Within r2SCAN, Cd migration by the vacancy mechanism in Ti (space group P63/mmc) (on Ti's site, paired with a vacancy of Ti) (remark: a structure wasn't relaxed in its final electronic state) is found to have a m_Cd, lowest-energy state of 0.03 μB, a defect relaxation volume in the ground state of -3.1 Å3 and a shortest Cd-Ti distance in the lowest-energy state of 2.88 Å.